DFT results

formula  space group  case  functional  remark  isotropic hyperfine coupling A_iso of the ⁷³Ge nucleus [MHz]  anisotropic ⁷³Ge hyperfine coupling constant b (A∥ = a + 2b) [MHz]
diamond-cubic Ge  Fd-3m  Sb on Ge's site next to a vacancy of Ge, at the measured lattice, charge -2, spin 1/2, about Cs symmetry, nucleus: Ge with 4 Ge at 2.45 to 2.46 Å, 4.3 Å from the atom with the most spin, mean of 2 alike  hybrid DFT (HSE06)  probably depends on the cell's size; the isotropic part lacks core polarization  -3.96  -1.07